ωB97M-V//ωB97X-D3(BJ) gives the silyl-transfer reaction NiCl2 + Si2H6 → Ni(SiH3)Cl + SiH3Cl in the gas phase (remark: not checked against measurements) an enthalpy change from reactants to products at 298 K of 30.3 kJ/mol, a ΔGr at 1 bar and 100 °C of 19.7 kJ/mol, a ΔGr at 1 bar and 200 °C of 17.1 kJ/mol, a ΔGr at 1 bar and 300 °C of 14.6 kJ/mol and a ΔGr at 1 bar and 400 °C of 12.2 kJ/mol.

r2SCAN+rVV10//PBE0-D3(BJ) predicts that the gas-phase reaction TaCl4 → TaCl3 + Cl (remark: a ground state's spin is unsure) has a molar enthalpy of reaction at 298 K of 433.7 kJ/mol.

PW6B95-D3(BJ)//ωB97X-D3(BJ) gives the gas-phase reaction RuO4 + cyclo[NHSiH2NHSiH2] → RuO3(cyclo[NSiH2NHSiH2])(OH) (second reactant: a molecular model of a silazane ring of two Si; surface modeled: silicon nitride) (remark: not checked against measurements; a structure keeps a stray imaginary mode; a species has a lower, rearranged form) an enthalpy change from reactants to products at 298 K of 92.2 kJ/mol.

ωB97M(2)//PBE0-D3(BJ) predicts that the gas-phase reaction WO(OiPr)4 → W(O)H(OiPr)3 + Me2CO (remark: not checked against measurements) has a reaction enthalpy change, ΔH_rxn (298 K) of 152.9 kJ/mol.

CCSD(T)//ωB97X-D3(BJ) gives the protolytic elimination of HCl from SnCl4 + CH3OH to form Sn(CH3O)Cl3 in the gas phase an enthalpy change from reactants to products at 298 K of 44.5 kJ/mol.

RPBE//PBE0-D3(BJ) gives the gas-phase reaction Al(C2H5)Br2 → Al(CH2)Br2 + CH3 (remark: not checked against measurements) a molar enthalpy of reaction at 298 K of 315.3 kJ/mol.

ωB97M(2)//PBE0-D3(BJ) gives the gas-phase reaction TiCp2Cl2 + HF → TiCpFCl2 + CpH (remark: not checked against measurements) a reaction enthalpy change, ΔH_rxn (298 K) of -23.0 kJ/mol.

CCSD(T)//ωB97X-D3(BJ) predicts that the gas-phase reaction Al(CH3CH(CH3)O)(CH3)2 + Si(OH)(OSiH3)3 → Al(CH3CH(CH3)O)(CH3)(OH) + Si(CH3)(OSiH3)3 (second reactant: a molecular model of a lone silanol; surface modeled: silica) (remark: not checked against measurements) has an enthalpy change from reactants to products at 298 K of -32.2 kJ/mol.